Calculated properties

Task: estimate the OFR2 result for a (111) slab of Sc2Ir6B (scandium iridium boride) in Fm-3m, no. 225 (13.8 Å thin film).
Answer: calculated E_gap 0.0 eV

Q: What does MS0 give for Sc4Pd4SnPb in P4/m?
A: The calculated E_gap is 0.0 eV.

Task: estimate the HSE12s result for the Sc-Pd compound Sc3Pd7 in C2/m, no. 12.
Answer: calculated E_gap 0.0 eV

Task: estimate the rSCAN result for SrMg2As2 (strontium magnesium arsenide) in P-3m1, no. 164.
Answer: calculated E_gap 1.7 eV